## silicon (space group Fd-3m, cubic), primary Si recoil, PKA coordinated by 4 Si, 144-atom supercell, 0 K, recoil direction [0.83 -0.98 -1], 5° from the direction to a bonded neighbor, impact parameter 0.2 Å with the Si atom 2.4 Å ahead, single trajectory, PKA energy 14.3 eV
r2SCAN molecular dynamics results
primary knock-on atom (PKA) kinetic energy Ek at a simulation time of 37.89 fs: 0.89 eV
primary knock-on atom (PKA) kinetic energy Ek at a simulation time of 56.49 fs: 0.37 eV
primary knock-on atom (PKA) kinetic energy Ek at a simulation time of 82.35 fs: 0.04 eV

## zinc-blende indium arsenide (space group F-43m, cubic), substitutional calcium on the indium site, -1 charge state, excluding phonon scattering by free carriers
r2SCAN + T-matrix and Boltzmann transport results
remark: this method missed its lab check on dopants that give free carriers; the defect's scattering is probably a little low; the host's gap nearly or wholly closes in this functional
phononic thermal conductivity at room temperature with 1 × 10¹⁷ defects per cubic centimeter: 24.1 W m-1 K-1
lattice component of the thermal conductivity at room temperature with 1 × 10¹⁸ defects per cm³: 23.4 W m-1 K-1
lattice thermal conductivity at room temperature for a defect concentration of 1 × 10¹⁹ cm⁻³: 19.5 W m-1 K-1
lattice contribution to the thermal conductivity at room temperature with 1 × 10²⁰ defects per cm³: 11.4 W m-1 K-1
κL at room temperature with 1 × 10²¹ defects/cm³: 5.18 W m-1 K-1